First-principles data

compound	system	method	remark	result
bare (001) surface of monoclinic HfO2	Cl atom (bonded to Ta, and to Hf of the surface; Cl-Ta 2.41 Å, Cl-surface Hf 2.79 Å) of intact adsorbed TaCl5, adsorbed at an areal density of 0.95/nm²	PBEsol ΔSCF on r2SCAN+rVV10 geometries	not checked against measurements; the surface is metastable, as it has a lower form; at best metastable, as a reacted form is lower	core-level Cl 2p3/2 binding-energy shift relative to Cl bonded to Ta in gaseous TaCl5, a mean over 5 such atoms -0.78 eV
pristine β-Si3N4(10-10)	Cl atom (bonded to Si of the surface) of reacted HCl (split into Cl (on Si) and H (on N)), adsorbed at an areal density of 0.76/nm²	r2SCAN ΔSCF on r2SCAN+rVV10 geometries	not checked against measurements; other products may be lower	Cl 2p3/2 binding energy minus that of Cl bonded to H in gaseous HCl -1.94 eV; initial-state component of the Cl 2p3/2 binding energy shift with respect to Cl bound to H in gaseous HCl 0.22 eV; final-state effect on the Cl 2p3/2 core-electron binding energy shift from Cl bonded to H in gaseous HCl -2.16 eV
clean rutile TiO2(110)	Cl atom (bonded to Ti of the surface) of the adsorbed product of the step TiCl4 → TiCl3* + Cl*, adsorbed at an areal density of 0.87/nm²	r2SCAN ΔSCF on r2SCAN+rVV10 geometries	not checked against measurements; the product may have lower forms	Cl 2p3/2 binding energy minus that of Cl bonded to Ti in gaseous TiCl4 -2.09 eV; initial-state component of the Cl 2p3/2 binding energy shift with respect to Cl bound to Ti in gaseous TiCl4 -0.58 eV; final-state effect on the Cl 2p3/2 core-electron binding energy shift from Cl bonded to Ti in gaseous TiCl4 -1.51 eV
H-capped Si(110) with H bonded 1:1 to the top-layer Si atoms	Cl atom (bonded to Si of the surface) of reacted ClF3 (split into Cl (on Si) and 3 × F (on Si)), adsorbed at an areal density of 0.80/nm²	r2SCAN ΔSCF on r2SCAN+rVV10 geometries	not checked against measurements; other products may be lower	E_B(Cl 2p3/2) − E_B(Cl 2p3/2 of Cl bonded to 3 F in gas-phase ClF3) -9.07 eV; initial-state term of ΔE_B(Cl 2p3/2) relative to Cl attached to 3 F in ClF3 gas -6.06 eV; final-state effect on the Cl 2p3/2 core-electron binding energy shift from Cl bonded to 3 F in gaseous ClF3 -3.01 eV
bare InP(110)	Cl atom (bonded to In of the surface) of reacted SiH2Cl2 (split into ClH2Si (on P) and Cl (on In)), coverage 0.68 per nm²	PBEsol ΔSCF on r2SCAN+rVV10 geometries	not checked against measurements; other products may be lower	Cl 2p3/2 binding energy minus that of Cl bonded to Si in gaseous SiH2Cl2 -3.84 eV
clean α-Al2O3(0001)	Cl atom (in Cl5W; bonded to W, and to Al of the surface; Cl-W 2.53 Å, Cl-surface Al 2.29 Å) of reacted WCl6 (split into Cl5OW (with O from the slab, on Al) and Cl (on Al)), adsorbed at an areal density of 0.73/nm²	r2SCAN ΔSCF on r2SCAN+rVV10 geometries	not checked against measurements; other products may be lower	Cl 2p3/2 binding energy minus that of Cl bonded to W in gaseous WCl6 -0.89 eV; initial-state component of the Cl 2p3/2 binding energy shift with respect to Cl bound to W in gaseous WCl6 -0.54 eV; final-state effect on the Cl 2p3/2 core-electron binding energy shift from Cl bonded to W in gaseous WCl6 -0.35 eV
AlN(10-10) with 1 ML of OH on Al and 1 ML of H on N (1 ML = one per top-layer atom of that element)	Cl atom (bonded to Si; accepting an H bond from N; one of 2 alike) of intact adsorbed SiH2Cl2, adsorbed at an areal density of 1.08/nm²	PBEsol ΔSCF on r2SCAN+rVV10 geometries	not checked against measurements; the surface is metastable, as it has a lower form	Cl 2p3/2 binding energy minus that of Cl bonded to Si in gaseous SiH2Cl2 -3.30 eV
clean (111) surface of rhodium	Cl atom (bonded to 3 Rh of the surface; one of 2 alike) of reacted MoOCl4 (split into Cl2MoO (on Rh) and 2 × Cl (on Rh)), adsorbed at an areal density of 1.01/nm²	r2SCAN ΔSCF on r2SCAN+rVV10 geometries	not checked against measurements; other products may be lower	Cl 2p3/2 BE shift (after adding the work function of the surface without adsorbates, reference: Cl attached to Mo in MoOCl4 vapor) -2.09 eV; Cl 2p3/2 BE shift, initial-state part (adsorbate-free surface WF added, reference: Cl bonded to Mo in gas-phase MoOCl4) 0.60 eV; electronic relaxation part of the work-function-corrected chlorine 2p3/2 XPS shift vs. Cl attached to Mo in MoOCl4 vapour (Φ of the adsorbate-free surface added) -2.69 eV